Simulation summary

Within DFT (r2SCAN), AuAlS₂ (No. 15) is found to have a mean distance from S to its 4 nearest neighbours of 2.397 Å.